We ran DFT (r2SCAN) on orthorhombic As1 In1 Li1 P1 Zn1 (Pmm2) and found that its energy above competing phases is 64 meV/atom. When monoclinic Ga2 O7 Pt2(40-3) surface (C2/m) is calculated with DFT (r2SCAN), the surface energy is 1.06 J/m². We ran PBEsol against the same structure relaxed again on orthorhombic Hf1 O2 (Pbcn) (compare: structure) and found that its energy in PBEsol above the lower structure in its try's report is 41 meV per atom. When cubic Co3 Mn4 Ni1 (Im-3m) is calculated with DFT (r2SCAN), the formation energy is -0.18 eV per atom. We ran r2SCAN+rVV10 on monoclinic As2 Ca2 Zn1 (Pm) and found that its density is 4.29 g/cm³, its energy above competing phases is 24 meV/atom and its cohesive energy is 3.59 eV/atom. When LiZr2RhIrCuSn2 (R3m) (temperature: 600, bands: hse06, carriers: holes, doping: 19) is calculated with AMSET without the carriers' screening of phonons (r2SCAN's bands fitted to HSE06's, with spin-orbit coupling), the Seebeck coefficient with 10¹⁹ holes per cm³ at 600 K by AMSET is 596 μV/K, the peak power factor with holes at 600 K by AMSET is 93.6 μW/(cm K²), the peak power factor with holes at 600 K by AMSET along the best axis is 96.1 μW/(cm K²), the ratio of the best axis's peak power factor with holes at 600 K by AMSET to the worst axis's at that doping is 1.0 and the peak figure of merit with holes at 600 K for an assumed lattice is 2.39. We ran the Boltzmann equation for a metal (r2SCAN, scaled by Ziman's formula, with PBEsol's spin-orbit correction) on orthorhombic Au3 Ba1 Sr1 (Cmcm) and found that its phonon-limited resistivity at 77 K by Ziman's formula is 7.71 μΩ cm. When Zn3SbI3 (Pmn21) is calculated with DFT (r2SCAN), the volume is 34.4 Å³ per atom. We ran r2SCAN+rVV10 on Ge5Te4Se (R3m) (temperature: 300) and found that its lattice thermal conductivity along c at 300 K by the Boltzmann equation in r2SCAN is 1.21 W/(m K). When Zr3B2C2 (R-3m) is calculated with DFT-PBEsol, the volume is 11.6 Å³ per atom. We ran Boltzmann equation in r2SCAN on Cu3HgZn2GaSiTe8 (P-4) (temperature: 300) and found that its mean lattice thermal conductivity at 300 K by the Boltzmann equation in r2SCAN is 2.91 W/(m K), its lattice thermal conductivity in its worst direction at 300 K by the Boltzmann equation in r2SCAN is 2.63 W/(m K), its ratio of the best direction's lattice thermal conductivity to the worst's at 300 K by the Boltzmann equation in r2SCAN is 1.16, its mean width of the phonons, as a share of their frequency, at 300 K by the Boltzmann equation in r2SCAN is 1.62 % and its share of the lattice thermal conductivity that is tunnelling between modes at 300 K by the Boltzmann equation in r2SCAN is 3.67 %. We ran DFT (LDA) on hexagonal B8 Ca1 Hf3 (P6/mmm) and found that its density is 9.17 g/cm³, its energy above competing phases is 19 meV/atom and its states at Fermi level is 0.18 per eV per atom.